{"compound": "Y3Si5 on an InAlP2 (001) substrate", "method": "r2SCAN", "interface energy [J/m^2]": -0.32}